Calculated properties

compound	symmetry	theory	result
ReY₆O₁₂	R3̄, rhombohedral	DFT (r2SCAN)	magnetic moment 0.1 μB per atom
ZrSc₂N₂	R3̄m, rhombohedral	DFT (r2SCAN)	volume 14 Å³ per atom
ZnPtPdY	R3m, rhombohedral	DFT (r2SCAN)	colour CIELAB (L*) 78; colour CIELAB (a*) 2; colour CIELAB (b*) 4; colour CIELAB (C*) 5
Al₃PtLa	I4mm, tetragonal	DFT (r2SCAN)	formation energy -0.9 eV per atom